r2SCAN run on zinc-blende BN, Be_B–Si_B center, charge 0, Cs symmetry, atom: the defect's Be, with 4 N as neighbours finished: largest wavenumber from the one-atom partial Hessian (rest of the lattice frozen) = 881 cm^-1, Einstein wavenumber along the intermediate principal axis (all other atoms fixed) = 831 cm^-1, ν̃_E (softest axis, all other atoms fixed) = 810 cm^-1
RPBE at r2SCAN's lattice run on 4H-SiC (P63mc), P on C's site next to a vacancy of C, 4H polytype, charge +1, Cs symmetry, atom: the defect's P, with 4 Si as neighbours finished: largest wavenumber from the one-atom partial Hessian (rest of the lattice frozen) = 457 cm^-1
HSE06 at r2SCAN's lattice run on wurtzite AlN (P63mc), Mg on Al's site next to Si on Al's site, charge 0, C1 symmetry, atom: the defect's Si, with 4 N as neighbours finished: largest wavenumber from the one-atom partial Hessian (rest of the lattice frozen) = 593 cm^-1
r2SCAN run on diamond-cubic Ge (Fd-3m), C on Ge's site next to interstitial F, at the measured lattice, charge +1, Cs symmetry, atom: the defect's F, with 2 Ge as neighbours finished: largest wavenumber from the one-atom partial Hessian (rest of the lattice frozen) = 484 cm^-1, Einstein wavenumber along the intermediate principal axis (all other atoms fixed) = 190 cm^-1, ν̃_E (softest axis, all other atoms fixed) = 101 cm^-1
PBEsol at r2SCAN's lattice run on diamond cubic Si (Fd-3m), S on Si's site next to Se on Si's site, charge +2, C3v symmetry, atom: the defect's S, with 3 Si as neighbours finished: highest single-atom vibrational wavenumber in a 64-site cell with one k-point and all other atoms frozen = 304 cm^-1
r2SCAN run on zinc-blende InP (F-43m), N on P's site next to a vacancy of In, charge -3, C3v symmetry, atom: the defect's N, with 3 In as neighbours finished: largest wavenumber from the one-atom partial Hessian (rest of the lattice frozen) = 562 cm^-1, Einstein wavenumber along the intermediate principal axis (all other atoms fixed) = 562 cm^-1, ν̃_E (softest axis, all other atoms fixed) = 196 cm^-1
r2SCAN run on zinc-blende GaSb, Be_Ga–V_Sb center, charge 0, Cs symmetry, atom: the defect's Be, with 3 Sb as neighbours finished: largest wavenumber from the one-atom partial Hessian (rest of the lattice frozen) = 502 cm^-1, Einstein wavenumber along the intermediate principal axis (all other atoms fixed) = 501 cm^-1, ν̃_E (softest axis, all other atoms fixed) = 251 cm^-1
r2SCAN run on cubic O3Y2 (Ia-3), Al_Y–N_O center, charge -1, C1 symmetry, atom: the defect's N, with 1 Al and 3 Y as neighbours finished: largest wavenumber from the one-atom partial Hessian (rest of the lattice frozen) = 563 cm^-1, Einstein wavenumber along the intermediate principal axis (all other atoms fixed) = 445 cm^-1, ν̃_E (softest axis, all other atoms fixed) = 418 cm^-1